At the r²SCAN level, Rb2FeO4 (Pnma) shows a volume of 18 Å³/atom.

At the HSE06 level, LaFeTeO6 (P-31c) shows a largest atomic moment of 4.06 μB, a magnetisation of 0.00 T and a lead of parallel spins over the best other order of -2 meV per magnetic atom.

At the r²SCAN+rVV10 level, the (118) surface of Mg2CdZn2Se5 (I-4m2) shows a surface energy of 0.6 J/m2.

At the r²SCAN level, Ba4Ir3O10 (P2_1/c) shows a shear modulus of 42 GPa and a Young's modulus of 112 GPa.

At the r²SCAN+rVV10 level, B6P (R-3m) shows a density of 2.62 g/cm³, an energy above competing phases of -185 meV/atom and a cohesive energy of 6.21 eV/atom. When it is measured, the density is 2.599 g/cm³ (boron carbide type, 300 K, pycnometric).

According to r²SCAN, the (3-1-21) surface of Ce3Rh4 (R-3) has a work function of 2.8 eV.

At the r²SCAN level, W2MnB2 (P4/mbm) shows a density of 13.91 g/cm³, an energy above competing phases of -56 meV/atom, a cohesive energy of 6.74 eV/atom and a states at Fermi level of 0.33 per eV per atom.

According to r²SCAN, SnF4 (I4/mmm) has a magnetic moment of 0.0 μB/atom.

At the r²SCAN level, MgBeO2 (Pna21) shows a bulk modulus of 167 GPa.

According to r²SCAN+rVV10, SmBiOS2 (P4/nmm) has a bulk modulus of 71 GPa.

According to HSE06, RbFe2P2 (I4/mmm) has a computed band gap of 1.2 eV.

According to r²SCAN, inverse Heusler Mn2CoSi has a formation energy of -0.3 eV/atom.